Calculated properties

According to DFT-r2SCAN, a K7AsTeS(10-10) slab (P63mc, no. 186) (remark: on (10−10), N next to K, H to As and K) has a barrier to splitting gaseous NH3 in r2SCAN of 0.21 eV, a barrier to splitting adsorbed NH3 in r2SCAN of 0.78 eV and a transition-state energy for splitting NH3 in r2SCAN of 0.21 eV.
According to r²SCAN+rVV10, ZnIn2GeN4 (I-42m, no. 121) has a net magnetic moment of 0.00 μB/atom.
According to DFT-r2SCAN, Mg2Hf (P-3m1, no. 164) has a shear modulus of 33 GPa and a Young's modulus of 84 GPa.
According to the RPA on formation and cohesion (on r²SCAN's orbitals), RePt4 (I4/m, no. 87) has a formation energy by the RPA of -0.13 eV per atom and a cohesive energy by the RPA of 6.17 eV per atom.
According to DFT-r2SCAN, Ta2OsAu (P4/nmm, no. 129) has a density of 18.39 g/cm³, a cohesive energy of 7.09 eV/atom and a states at Fermi level of 0.652 per eV per atom.
According to vdW-DF-cx, Li2SrBi3TcO13 (P-3, no. 147) has a density of 5.73 g/cm³ and an energy above competing phases of 44 meV/atom.
According to r²SCAN+rVV10, BaHI (P4/nmm, no. 129) has a density of 5.16 g/cm³, an energy above competing phases of -51 meV/atom and a cohesive energy of 3.47 eV/atom. Experiment gives BaHI (P4/nmm) a density of 4.8 g/cm³ (PbClF type, 298 K).
At the r²SCAN+rVV10 level, LiGeSi2As3 (C2/m, no. 12) shows a mean surface energy of the equilibrium shape of 0.41 J/m², a share of the equilibrium shape on its main form of face of 32 %, a flatness of the equilibrium shape of 1.28, an elongation of the equilibrium shape of 2.48, a sphericity of the equilibrium shape of 0.79 and a formation energy of a 5 nm particle of -0.133 eV per atom.
At the DFT-PBEsol level, ScPt5Bi2 (I4/mmm, no. 139) shows a volume of 20.4 Å³/atom.
According to DFT-r2SCAN, the (10-11) surface of Mo3AlB8 (P6/mmm) has a surface energy of 1.55 J/m2.
According to a learned potential, on slabs that it relaxed and DFT didn't, Sn2NbO4 (P42/m, no. 84) has a mean surface energy of the equilibrium shape, from slabs that a learned potential relaxed and DFT didn't of 0.70 J/m², a share of the equilibrium shape on its main form of face, from slabs that a learned potential relaxed and DFT didn't of 49 %, a flatness of the equilibrium shape, from slabs that a learned potential relaxed and DFT didn't of 1, an elongation of the equilibrium shape, from slabs that a learned potential relaxed and DFT didn't of 1.62 and a sphericity of the equilibrium shape, from slabs that a learned potential relaxed and DFT didn't of 0.90.
According to r²SCAN+U, Ni31GeO32 (Pm-3m, no. 221) has a volume of 9.3 Å³/atom.
According to DFT-r2SCAN, Co2AlB2 (Cmmm, no. 65) has a largest atomic moment of 0.55 μB, a magnetisation of 0.00 T, a size of the spin polarisation at Fermi level of 0.00 % and a lead of parallel spins over the best other order of -7 meV per magnetic atom.
At the fully quasi-harmonic phonons in HSE06+D3 (with r²SCAN's k-mesh correction) level, Mg5SeS4 (R3m, no. 160) shows a mean linear thermal expansion at 300 K in the full quasi-harmonic approximation by HSE06 of 14.7 10⁻⁶/K.
According to DFT-r2SCAN, Th6RuSb2 (P-62m, no. 189) has a volume of 28.9 Å³/atom.
According to DFT-r2SCAN, AlTi35N40 (P4mm) has a density of 4.89 g/cm³, an energy above competing phases of 82 meV/atom, a cohesive energy of 6.52 eV/atom and a states at Fermi level of 0.33 per eV per atom.